Compound & Space group & System & Method & Work function Φ [eV] \\
\hline
Mg$_4$CuGa & C2/c, monoclinic & (001) face, 9.5 Å film & r2SCAN+SOC & 3.68 \\